Calculated properties

Ca4CuAg3Co2O4S4 (space group C222); PBEsol; ΔH<sub>f</sub>: -1.34 eV/atom